Calculated properties

HSE06 predicts that Cl on O's site in amorphous In-Zn oxide (In:Zn = 1:1) (Fermi level at the conduction band minimum, against ½Cl2 and ½O2) (remark: a learned potential made the glass; not checked against measurements; the sites that gave a value needn't be typical; some sites trap no further electrons; some of its traps are shallow in r2SCAN, and may ionise in a larger cell) has a standard deviation over sites of the formation energy (charge -1) of 0.81 eV.
ωB97M-V//ωB97X-D3(BJ) predicts that the gas-phase dissociative ionization e⁻ + Fe(C4H6) → Fe + 1,3-C4H6⁺ + 2 e⁻ (ligand: butadiene) (remark: not checked against measurements; unsure, as CCSD(T) disagrees) has a thermochemical threshold energy at 0 K of 9.50 eV.
transition-state theory on optB88-vdW//r2SCAN+rVV10 gives PCl3 adsorbed on Ge(100)-(2×1), with one H on each dimer atom (1.28 nm² cell, gas at 10 Pa) (remark: not checked against measurements) a log10 of the equilibrium fractional coverage by the intact molecule, ignoring reactions (250 °C) of -9.0.
PBEsol on rescaled r2SCAN geometries predicts that O_i migration in Pd2Si (P-62m, no. 189) (remark: not checked against measurements; reaching this path from the most stable site may cost more) has a migration barrier for diffusion along [001] (without zero-point energy) of 1.00 eV and a migration barrier for diffusion along [001] (with zero-point energy from r2SCAN) of 1.01 eV.
r2SCAN+rVV10 with PBEsol's Born charges and ε∞ predicts that perovskite BaZrO3 with 6 Ca for Ba in 8 formula units (one quasi-random cell, stress-free, space group P42mc, pseudocubic axes a ≤ b ≤ c, single domain at 0 K and fixed strain) (remark: this method missed its lab check; the perovskite cell's tilts and polarity may come from its cation order; the cell is polar, so this may be a frozen ferroelectric's response) has a mean static permittivity of 49.1, a static permittivity along a of 34.1, a static permittivity along b of 56.5 and a static permittivity along c of 56.5.
r2SCAN gives the asymmetric Σ3 [1-10] tilt boundary in NaCl-type TiC with (11-1) of one grain facing (-1-15) of the other a radius of the largest interstitial hole, to the nearest nucleus of 1.97 Å.
ωB97M(2)//PBE0-D3(BJ) predicts that the gas-phase reaction Ti(NEt2)4 + HF → TiF(NEt2)3 + HNEt2 (remark: not checked against measurements; the reactants first form a complex; the barrier from the reactants' complex may be much higher) has an activation enthalpy at 298 K (one step, from separated reactants) of -43.9 kJ/mol.
scalar-relativistic r2SCAN gives the isolated neutral Zn–Y diatomic system (lowest electronic state found, relative to the separated-atom limit) (remark: not checked against measurements) an interaction energy (0.6 Å apart) of 1041.2 eV, an interaction energy (0.7 Å apart) of 569.5 eV, an interaction energy (0.8 Å apart) of 329.0 eV, an interaction energy (0.9 Å apart) of 201.0 eV, an interaction energy (1 Å apart) of 127.9 eV and an interaction energy (1.1 Å apart) of 83.34 eV.